Computed values

* (110) surface of molybdenum with a 2×1 superstructure of oxygen in threefold hollows at half-monolayer coverage, surface Mo atom (bonded to O and 9 Mo, and to N of the adsorbate; 1.1 Å below the adsorbate-free surface's top heavy atom) beside adsorbed atomic N, 0.89 nm⁻² coverage: PBEsol ΔSCF on r²SCAN+rVV10 geometries Mo 3d5/2 core-electron binding energy (CEBE) from E_F on a scale anchored to one measured line 227.97 eV, Mo 3d5/2 core-level shift with respect to the substrate line 0.07 eV
* Mo(110)/monoclinic HfO2(010)/Mo(110) with an excess of 5.6 O atoms nm⁻², Mo atom (bonded to 1 O at 2.00 Å and 10 Mo at 2.57 to 3.18 Å; in the electrode's outer plane) in a stack: r²SCAN ΔSCF (remark: atoms' shifts narrowly missed their lab check; one small model of the interface) BE(Mo 3d5/2) from the Fermi level after calibration against a single measured line 227.96 eV, E_B(Mo 3d) − mean E_B(Mo 3d, electrode interior) -0.18 eV
* pristine TiN (100) facet, Mo atom (bonded to 5 Cl, and to N of the surface) of intact adsorbed MoCl5, 0.86 nm⁻² coverage: PBEsol ΔSCF on r²SCAN+rVV10 geometries (remark: its lab check passed, but had no case like this; may be in another magnetic state; its calibration, in a metal, may not carry over; less sure for a transition metal in a compound) Mo 3d5/2 core-electron binding energy (CEBE) from E_F on a scale anchored to one measured line 228.34 eV
* adsorbate-free Ru(0001), Mo atom (bonded to 2 O and 2 Cl, and to Ru of the surface) of intact adsorbed MoO2Cl2, 0.99 nm⁻² coverage: PBEsol ΔSCF on r²SCAN+rVV10 geometries (remark: its lab check passed, but had no case like this; partly dissociated, with a bond stretched by over 18%; its calibration, in a metal, may not carry over; at best metastable, as a reacted form is lower; less sure for a transition metal in a compound) Mo 3d5/2 core-electron binding energy (CEBE) from E_F on a scale anchored to one measured line 228.90 eV
* Mo/a-Al2O3/Mo junction with (110)-oriented electrodes, Mo atom (bonded to 10 Mo at 2.63 to 3.14 Å and 2 Al at 2.88 to 3.00 Å; in the electrode's outer plane) in a stack: PBEsol ΔSCF on r²SCAN geometries (remark: atoms' shifts narrowly missed their lab check; one small model of the interface; the stack has a lower, rebuilt form) BE(Mo 3d5/2) from the Fermi level after calibration against a single measured line 227.94 eV, E_B(Mo 3d) − mean E_B(Mo 3d, electrode interior) -0.20 eV, initial-state Mo 3d CLS (vs. electrode interior average) -0.10 eV, Mo 3d ΔBE (screening contribution, vs. electrode-interior average) -0.10 eV